Simulation summary

compound; case; method; remark; thermodynamic charge-state transition energy (0/-1) from the valence band top of Si0.75Ge0.25 [eV]
O vacancy with added F near the interface of SiO2 on Si0.75Ge0.25(001) strained to Si; at a depth of 5.6 Å in amorphous SiO2 from interface 1; HISS; "one site in one model; one charge is only metastable; the same calculation in HSE06 missed its lab check"; 1.35